Simulation summary

| compound | space group | case | functional | nearest-neighbour Mn–Al distance, charge state +2 [Å] | nearest-neighbour Mn–Al distance, charge state +1 [Å] |
|---|---|---|---|---|---|
| Al2 As1 Sb1 | P-4m2 | Mn_i defect, chemically ordered alloy | r2SCAN+rVV10 | 2.78 | 2.64 |